Simulation summary

ωB97M-V without VV10//ωB97X-D3(BJ) gives gaseous Zr(OH)4 (name: tetrahydroxozirconium) a total dipole moment of 0.07 D.
scalar-relativistic r²SCAN gives an isolated neutral Ne–Ti atom pair (lowest state identified, negative values mean the titanium end is negative) a permanent dipole moment (PDM) at R = 0.125 Å of -1.17 D, a permanent dipole moment (PDM) at R = 0.15 Å of -1.21 D, a permanent dipole moment (PDM) at R = 0.2 Å of -1.23 D, a permanent dipole moment (PDM) at R = 0.25 Å of 3.03 D, a permanent dipole moment (PDM) at R = 0.3 Å of 2.99 D and a permanent dipole moment (PDM) at R = 0.35 Å of 2.98 D.
PBE0-D3(BJ) gives gaseous Ag(EtCp) a total dipole moment of 3.46 D, an E_HOMO of -5.57 eV, a calculated ΔE_HOMO-LUMO of 3.09 eV, a ZPE correction to the electronic energy of 363.2 kJ mol⁻¹, an absolute entropy at 298 K (standard state) of 397 J/(mol K) and a harmonic wavenumber of the most intense infrared absorption of 3122 cm-1.
PBE0-D3(BJ) gives gaseous Ir(acac)3 (acac: acetylacetonate) a permanent electric dipole moment of 0.02 D, an E_HOMO of -5.65 eV, a calculated E_LUMO − E_HOMO of 4.68 eV, a zero-point correction of 898.5 kJ mol⁻¹ and a standard molar entropy S°_m(298 K) of 684 J/(mol K).